Simulation summary

crystal, case, theory, remark, ω_harm [1/cm]
α-cristobalite SiO2(101) with 4.9 single silanols per nm², "gain peak (mostly the O-H stretch of weakly hydrogen-bonded OH bonded to Si) in the infrared difference spectrum (after less before, reacting groups only, field normal to the surface, 20 cm-1 line width) of the step Ga-O-H* + HfCl4 → Ga-O-HfCl3* + HCl (earlier: GaMe3 binds at O-H and loses Me as CH4, then H2O replaces the grafted group's Me with OH, releasing CH4 (twice)), 1.6 nm² cell", r2SCAN+rVV10, such values missed their lab check in r2SCAN+rVV10; the product may have lower forms, 3742